Simulation summary

Task: estimate the r2SCAN+rVV10 result for a surface O atom (bonded to 3 Al, and to In of the adsorbate; 1.7 Å below the adsorbate-free surface's top heavy atom) beside reacted InMe3 (split into C2H6In (on O) and CH3 (on Al)) on amorphous Al2O3 with 7.2 OH per nm² (coverage 0.90 per nm²) (remark: one small patch, and a learned potential made the glass; the surface is metastable, as it has a lower form; other products may be lower).
Answer: shortest bond length O-Al 1.83 Å, longest bond length O-Al 1.97 Å and bond length O-In (to the adsorbate) 2.43 Å

Q: What does transition-state theory on PBE0-D3(BJ) on r2SCAN+rVV10 geometries give for one NO molecule in H-free a-SiO_xC_y with 9 at.% C (cell composition Si$_{42}$C$_{10}$O$_{64}$) (remark: not checked against measurements; the glass is a bond-switching model; the search can miss sites where the gas takes an electron or reacts; uncertain by an order of magnitude or more; a real film may be far more permeable; in some cells what the saddle joins is unconfirmed, or the top is approximate, as no saddle converged, or the barrier is only a lower bound for its path)?
A: The log10 of the permeability in mol/(m s Pa) (dilute gas, 25 °C, median over 5 cells) is -22.5, the log10 of the permeability in mol/(m s Pa) (dilute gas, 200 °C, median over 5 cells) is -19.9, the log10 of the permeability in mol/(m s Pa) (dilute gas, 400 °C, median over 5 cells) is -18.5 and the log10 of the permeability in mol/(m s Pa) (dilute gas, 900 °C, median over 5 cells) is -16.9.

Q: What does transition-state theory on r2SCAN+rVV10 give for the reaction Si-O + H2O → Si-OH + H-O of one molecule with one Si-O bond in a-SiO$_{2}$ (normal density, bond-switching model) (at one 1.62 Å bond picked for a low transition state, with the attacked Si bonded to 4 O, and the leaving O to 2 Si at an angle of 122° to the bond) (remark: not checked against measurements; the glass is a bond-switching model; the attacked bond doesn't fully break; no tunnelling or back reaction)?
A: The log10 of the prefactor in s⁻¹ (including the zero-point term, 900 °C) is 13.4.

Q: What does harmonic transition-state theory on r2SCAN+rVV10//rev-vdW-DF2 give for the elementary step N$_{2}$H$_{4}$* + O* → NH$_{2}$NH* + OH* on Ru(0001) (remark: the same calculation in rev-vdW-DF2 missed its lab check on barriers)?
A: The log10 of the forward rate constant in s⁻¹ (200 °C, per site at unit coverages) is 7.0, the log10 of the forward rate constant in s⁻¹ (300 °C, per site at unit coverages) is 8.0, the log10 of the forward rate constant in s⁻¹ (400 °C, per site at unit coverages) is 8.7 and the log10 of the backward rate constant in s⁻¹ (300 °C, per site at unit coverages) is 7.7.

Q: What does PBE0-D3(BJ)//ωB97X-D3(BJ) give for the gas-phase electron-impact dissociative ionization HI + e⁻ → I⁺ + H + 2e⁻ (remark: not checked against measurements)?
A: The thermochemical threshold energy at 0 K is 13.30 eV.

Task: estimate the transition-state theory on rev-vdW-DF2//r2SCAN+rVV10 result for the reaction BuCCH → C6H9* + H* (by C-H scission, opening one of the surface's Si-N bonds; BuCCH = 1-hexyne) on amorphous Si$_{3}$N$_{4}$ with 4.3 NH$_{2}$ and 4.3 NH per 100 Å² of surface (1.16 nm² cell, gas at 10 Pa) (remark: this method missed its lab check on sticking probabilities; its edge-sharing tetrahedra may be unusually reactive; one patch of a glass that a learned potential made; the product can fall back, so it assumes a further step that takes 1 s; the slab has a lower form).
Answer: log10 of the net rate per site in s⁻¹, ignoring competing reactions (150 °C) -12.3, log10 of the net rate per site in s⁻¹, ignoring competing reactions (250 °C) -10.5, log10 of the net rate per site in s⁻¹, ignoring competing reactions (350 °C) -10.8 and log10 of the net rate per site in s⁻¹, ignoring competing reactions (450 °C) -11.1

Q: What does r2SCAN with semicore states give for a Zn atom (bonded to 5 O at 1.93 to 2.27 Å) in InGaZnO$_{4}$ quenched into the amorphous state at 270 K ps⁻¹ (defect-free, quenched sample 4) (remark: such values missed their lab check; a learned potential made the glass)?
A: The quadrupole coupling C_Q of ⁶⁷Zn is 24.5 MHz.

Q: What does PBE0-D3(BJ) give for gaseous NI2?
A: The dipole moment is 1.09 D, the HOMO energy is -7.23 eV, the calculated HOMO-LUMO gap is 3.63 eV, the zero-point energy is 7.4 kJ/mol, the standard entropy at 298 K is 310 J/(mol K) and the harmonic wavenumber of the strongest infrared band is 620 cm-1.

Q: What does ωB97M-V//PBE0-D3(BJ) give for gaseous [MoBr4]2 (remark: a ground state's spin is unsure)?
A: The energy of the broken-symmetry singlet relative to the quintet is 1.6 kJ/mol.

Task: estimate the RPBE//rev-vdW-DF2 result for the tantalum iodide TaI$_{5}$ in Pnma, #62 (remark: not checked against measurements).
Answer: formation energy (from solid Ta and I₂ gas) -0.45 eV per atom

Q: What does ωB97M-V//ωB97X-D3(BJ) give for the gas-phase dissociative ionization e⁻ + GaBr3(NCMe) → GaBr3⁺ + MeCN + 2 e⁻ (NCMe: acetonitrile) (remark: not checked against measurements)?
A: The thermochemical threshold energy at 0 K is 11.20 eV.

Task: estimate the DFT (PBEsol) result for interstitial N at the 1/2⟨110⟩ 60° dislocation in Rh in Fm-3m (Burgers vector 1/2⟨110⟩, line along ⟨110⟩, glide plane (111), one defect per 8.0 Å of line).
Answer: distance from N to its nearest atom (at the core) 1.88 Å, Löwdin charge of N (at the core) -0.50 e, distance of its best site from the core's centre 4.1 Å and excess Voronoi volume of its best site in the clean core 5.1 %

Q: What does optB88-vdW//rev-vdW-DF2 give for the surface step AlH$_{2}$(N(CH$_{3}$)$_{2}$)* → AlH(N(CH$_{3}$)$_{2}$)* + H* on the W(110) surface (remark: this method puts whole depositions too far uphill)?
A: The reaction energy (each species adsorbed separately) is -0.18 eV.

Q: What does ωB97M-V/SMD//B3LYP-D4 give for the aqueous cleavage of the Si-C bond of Si(OSiH3)2(OH)-CH3 (a cluster model of a low-k organosilicate) by F⁻ (3 further explicit waters, etchant at 1 mol/L, associative path) (remark: this method missed its lab check; the change with temperature is unreliable)?
A: The Gibbs energy barrier at 80 °C (largest rise from the reactants or any minimum reached first) is 181.0 kJ/mol and the log10 of the Eyring rate per bond in s⁻¹ (80 °C, 1 mol/L of etchant) is -13.9.

Q: What does r2SCAN+rVV10 on rev-vdW-DF2 geometries give for an ordered monolayer of the phosphonic acid C6H7O3P (R-PO(OH)2 → RPO3* + H2, R = phenyl) on Cu(100) (clean surface) (4.51 molecules per nm², 2 per cell) (remark: not checked against measurements)?
A: The reaction energy per molecule (from the uncoated surface and the gas, negative if favourable) is -1.79 eV and the work function of the uncoated surface is 4.65 eV.

Q: What does HSE06 on r2SCAN+rVV10 geometries give for wurtzite-structure GaN with an overall cation-site Sc fraction of 25% and the dopants filling adjacent cation layers along c in turn (stress-free, Ga36Sc12N48 cell, lowest unconstrained path found for polarization reversal in 48 formula units) (remark: not checked against measurements)?
A: The switching barrier is 78.4 meV per formula unit.